DFT results

[HSE06] near-interfacial H_i defect in an a-Al2O3/a-InGaZnO4 stack, 0.4 Å into the amorphous InGaZnO4 from interface 2, bonded to 1 O at charge +1, bonded to 1 In at charge -1, Fermi level at the VBM of amorphous InGaZnO4, against H2 molecules (remark: one site in one model; not checked against measurements): formation energy of the +1 charge state = -3.40 eV
[RPBE//rev-vdW-DF2] Mo(CH2CHCH2)Cp(CO) adsorbed on Mo(111) (remark: the same calculation in rev-vdW-DF2 missed its lab check): formation energy w.r.t. Mo(s) + CH4(g) + H2O(g) + H2(g) = 9.99 eV